Calculated properties

1. TiFeAs (P-62m): DFT-r2SCAN (remark: doubtful: a missing or small moment may come from starting with too little spin, or none) density of states N(E) averaged over approximately E_F ± 0.2 eV 0.743 states/eV per atom
2. Rb5RhSeO2 (P4/mmm): DFT-r2SCAN formation energy per atom -1.1 eV/atom